Simulation summary

| Compound | System | Theory | Remark | Log10 of the reaction probability per collision from the gas (300 °C, if the layer doesn't block it) |
|---|---|---|---|---|
| reaction MoCp(CO)2(NO)* → Mo(CO)2(NO)* + (Cp)* on Mo(110) precovered with 1.7 (Cp) per nm² | 1.75 nm² surface supercell | harmonic transition-state theory on r2SCAN+rVV10//rev-vdW-DF2 | the same calculation in rev-vdW-DF2 missed its lab check on clean surfaces' barriers; the barrier may be too high, as the path starts above the reactants' lowest state; may be too fast, as any rise to the separated fragments isn't counted | 0.0 |
| the reaction Ru(PhEt)(chd)* → Ru(cyclo[CH2CHCHCHCHCH])(PhEt)* + H* on Ru(0001) precovered with 0.6 PhEt per nm² | 1.59 nm² cell, PhEt: ethylbenzene, chd: 1,3-cyclohexadiene | harmonic transition-state theory on RPBE//rev-vdW-DF2 | any barrier to entering the layer is left out; may be too fast, as any rise to the separated fragments isn't counted | -15.7 |
| O3* dissociation to O2* + O* on O/Rh(111) with an initial coverage of 9.9 O atoms/nm² | 1.01 nm² surface supercell | harmonic transition-state theory on optB88-vdW//rev-vdW-DF2 | the same calculation in rev-vdW-DF2 missed its lab check on clean surfaces' barriers; the saddle has no imaginary mode on a rigid slab; the layer rearranges into a higher form than its reference, and a lower one may exist; the search may have missed a lower arrangement of the layer | 0.0 |